DFT results

HSE06 gives a complex of S at the N position and Zr at the Al position (SN–ZrAl) in AlN (charge +1, spin 1/2, about Cs symmetry, nucleus: Al with 3 N at 1.85 to 1.86 Å and 1 S at 2.20 Å, 3.75 Å from the atom with the most spin, mean of 2 alike) (remark: the isotropic part lacks core polarization) an isotropic ²⁷Al HFCC of 6.70 MHz and a b(²⁷Al) = (A<sub>∥</sub> − A<sub>iso</sub>)/2 of 0.90 MHz.